Calculated properties

At the HSE06 level, Zr6Ta3Ir2Rh in Cmmm (+0.75% biaxial strain in the (100) plane) shows a mean atomic volume of 19.1 Å^3/atom.
According to HSE06, Ca3As2 in P-3m1 (remark: doubtful: it relaxed to a cell whose proportions differ from the given one's by over 8%) has a mean atomic volume of 28.6 Å^3/atom.
According to MACE-MPA-0 (machine-learned potential), AsPRu$_{4}$Si$_{2}$Sr$_{2}$ in Amm2, No. 38 has a mean atomic volume of 18.8 Å^3/atom.
At the HSE06 level, CuPd$_{2}$Sn in Fmmm, No. 69 shows a mean atomic volume of 15.4 Å^3/atom.